Simulation summary

SiMe4 adsorbed on Si(100)-(2×1), with one NH2 and one H on each dimer, and every NH2 on the same side of the row, not dissociated, surface concentration 0.85E14 cm-2
functional: r2SCAN+rVV10
surface distortion energy: 0.03 eV
adsorbate contribution to the deformation energy: 0.01 eV
adsorbate-surface interaction energy relative to the deformed fragments: -0.41 eV
change in nonlocal dispersion energy on adsorption: -0.26 eV

wurtzite AlN, Zr_Al-C_N complex, spin-1/2 defect with charge +1 in a roughly C_3v configuration
functional: DD-PBE0 on HSE06 geometries
combined contribution of all aluminum atoms to the net spin magnetisation: 0.03 electrons
combined contribution of all carbon atoms to the net spin magnetisation: 0.65 electrons
combined contribution of all nitrogen atoms to the net spin magnetisation: 0.18 electrons
combined contribution of all zirconium atoms to the net spin magnetisation: 0.14 electrons